Q: What does HSE06//r²SCAN+rVV10 give for the removal of one surface atom as SiCl(g) on H-passivated Si(110) (one H per top Si atom) in which 0.8 H/nm² have been swapped for Cl (1.25 nm² cell) (remark: not checked against measurements; an upper bound)?
A: The E_rem, lowest value among the sites found, any ligands sourced from the surface is 5.48 eV.

Task: estimate the r²SCAN+rVV10 result for the removal of one surface atom as CuO(g) on initially bare Cu(111), after adsorbing 13.7 O per nm² (0.66 nm² cell) (remark: not checked against measurements; a rebuilt layer, which a real surface needn't reach; an upper bound; r2SCAN+rVV10's magnetism here may be an artefact).
Answer: E_rem, lowest value among the sites found, any ligands sourced from the surface 5.67 eV